DFT results

crystal	case	theory	remark	lattice contribution to the thermal conductivity at 200 K [W/m-K]	lattice contribution to the thermal conductivity at 400 K [W/m-K]	lattice contribution to the thermal conductivity at 600 K [W/m-K]
zinc-blende Ge0.5Si0.5	point defect W_Si, ordered approximant, q = -1 defect with 1 unpaired e⁻, 1E20 defects/cc, free-carrier scattering not included	HSE06 (partly with r2SCAN force constants) + T-matrix and Boltzmann transport	the same calculation in r2SCAN missed its lab check on dopants that give free carriers; leaves out scattering by the defect's spin or reorientation; from a small supercell, whose images affect the defect strongly; the real, disordered material conducts heat much less well; the force constants are rough	46.9	29.3	22.7
cubic AlP	point defect Zn_i, net charge +2 per defect, number density 1 x 10^20/cm^3, scattering by free charge carriers excluded	PBEsol (partly with r2SCAN force constants) + T-matrix and Boltzmann transport	the same calculation in r2SCAN missed its lab check on dopants that give free carriers; the defect's scattering is probably a little low	54.6	30.1	21.4